a-InGaZnO₄ obtained at a quenching rate of 3 K ps⁻¹, In atom (neighbours O at 2.07, 2.10, 2.11, 2.14 and 2.23 Å; nearest metal Ga at 2.93 Å; 2.28 Å from the defect) at an O vacancy (charge +1; the missing O was bonded to 3 In; nearest metals In at 2.1 Å, In at 2.2 Å, In at 2.3 Å, Zn at 2.9 Å and Ga at 3.4 Å); HSE06 on r²SCAN geometries (remark: not checked against measurements; a learned potential made the glass; this method's Ga and In couplings were 30 to 70% too small in two measured radicals; the isotropic part lacks core polarization; this form is never the stable one in HSE06); isotropic part of the ¹¹⁵In hyperfine tensor 214 MHz; ¹¹⁵In A-tensor principal value (smallest by absolute value) 201 MHz; intermediate-magnitude principal value of the ¹¹⁵In hyperfine tensor 202 MHz; largest-magnitude principal value of the ¹¹⁵In hyperfine tensor 239 MHz
amorphous indium zinc oxide with an atomic In:Zn ratio of 1:2, In atom (neighbours O at 2.15, 2.18, 2.21, 2.25, 2.25 and 2.25 Å; nearest metal Zn at 2.98 Å; 3.53 Å from the defect) at an O vacancy (charge +1; the missing O was bonded to 2 In and 2 Zn; nearest metals In at 1.8 Å, Zn at 2.0 Å, In at 2.6 Å, Zn at 3.0 Å and Zn at 3.0 Å); LAK on r²SCAN geometries (remark: not checked against measurements; a learned potential made the glass; the isotropic part lacks core polarization; this form is never the stable one in HSE06); isotropic part of the ¹¹⁵In hyperfine tensor -40.4 MHz; ¹¹⁵In A-tensor principal value (smallest by absolute value) -39.2 MHz; intermediate-magnitude principal value of the ¹¹⁵In hyperfine tensor -40.7 MHz; largest-magnitude principal value of the ¹¹⁵In hyperfine tensor -41.4 MHz
amorphous In-Ga-Zn oxide (In:Ga:Zn = 1:1:2), In atom (neighbours O at 2.09, 2.14, 2.15, 2.24 and 2.27 Å; nearest metal Zn at 2.83 Å; 2.19 Å from the defect) at an O vacancy (charge +1; the missing O was bonded to 1 In, 1 Ga and 2 Zn; nearest metals Zn at 1.8 Å, Ga at 1.9 Å, In at 2.2 Å, Zn at 2.4 Å and In at 3.4 Å); r2SCAN (remark: not checked against measurements; a learned potential made the glass; it may ionize in a larger cell; this method's Ga and In couplings were 30 to 70% too small in two measured radicals; the isotropic part lacks core polarization; this form is never the stable one in HSE06); isotropic part of the ¹¹⁵In hyperfine tensor 202 MHz; ¹¹⁵In A-tensor principal value (smallest by absolute value) 183 MHz; intermediate-magnitude principal value of the ¹¹⁵In hyperfine tensor 185 MHz; largest-magnitude principal value of the ¹¹⁵In hyperfine tensor 236 MHz
amorphous indium gallium oxide with an atomic In:Ga ratio of 1:1, In atom (neighbours O at 2.06, 2.11, 2.14, 2.23, 2.29 and 2.40 Å; nearest metal Ga at 2.99 Å; 5.51 Å from the defect) at an O vacancy (charge +1; the missing O was bonded to 2 In and 1 Ga; nearest metals In at 2.0 Å, Ga at 3.1 Å, In at 3.1 Å, Ga at 3.2 Å and Ga at 3.2 Å); HSE06 on r²SCAN geometries (remark: not checked against measurements; a learned potential made the glass; this method's Ga and In couplings were 30 to 70% too small in two measured radicals; the isotropic part lacks core polarization; this form is never the stable one in HSE06); isotropic part of the ¹¹⁵In hyperfine tensor 43.7 MHz; ¹¹⁵In A-tensor principal value (smallest by absolute value) 42.0 MHz; intermediate-magnitude principal value of the ¹¹⁵In hyperfine tensor 42.3 MHz; largest-magnitude principal value of the ¹¹⁵In hyperfine tensor 46.7 MHz
amorphous In-Ga-Zn-O (In:Ga:Zn = 5:1:6), In atom (neighbours O at 2.08, 2.13, 2.15, 2.15, 2.26 and 2.37 Å; nearest metal Zn at 3.03 Å; 3.13 Å from the defect) at interstitial H (charge 0; as H on metal; nearest metals Zn at 1.7 Å, In at 2.5 Å, Zn at 3.1 Å, In at 3.1 Å and In at 3.3 Å); LAK on r²SCAN geometries (remark: a learned potential made the glass; the structure isn't a minimum in HSE06; the isotropic part lacks core polarization; this form is never the stable one in HSE06); isotropic part of the ¹¹⁵In hyperfine tensor -53.5 MHz; ¹¹⁵In A-tensor principal value (smallest by absolute value) -51.8 MHz; intermediate-magnitude principal value of the ¹¹⁵In hyperfine tensor -52.7 MHz; largest-magnitude principal value of the ¹¹⁵In hyperfine tensor -56.0 MHz
amorphous In-Ga-Zn-O (In:Ga:Zn = 2:3:1), In atom (neighbours O at 2.09, 2.11, 2.13, 2.21 and 2.32 Å; nearest metal In at 2.99 Å; 1.93 Å from the defect) at an O vacancy holding one H (charge 0; as H on metal; the missing O was bonded to 2 In, 1 Ga and 1 Zn; nearest metals In at 1.9 Å, In at 2.0 Å, In at 2.6 Å, In at 2.8 Å and Ga at 3.4 Å); HSE06 on r²SCAN geometries (remark: not checked against measurements; a learned potential made the glass; this method's Ga and In couplings were 30 to 70% too small in two measured radicals; the isotropic part lacks core polarization; this form is never the stable one in HSE06); isotropic part of the ¹¹⁵In hyperfine tensor 830 MHz; ¹¹⁵In A-tensor principal value (smallest by absolute value) 782 MHz; intermediate-magnitude principal value of the ¹¹⁵In hyperfine tensor 784 MHz; largest-magnitude principal value of the ¹¹⁵In hyperfine tensor 924 MHz